Calculations on a Ga_{Cu}× center in BaCu₂GaSe₄ in I4̄2m, #121 (relative to the pure elements, supercell of 32 atoms) with r2SCAN+D3(BJ)-ATM yield an E_f of -1.02 eV.
With r2SCAN+rVV10, we obtain for a V_{In}× center in Mg₂Rh₃In in Cmmm, #65 (relative to the pure elements, supercell of 54 atoms) (remark: doubtful: it includes the strain energy of another functional's geometry) an E_f of 4.23 eV.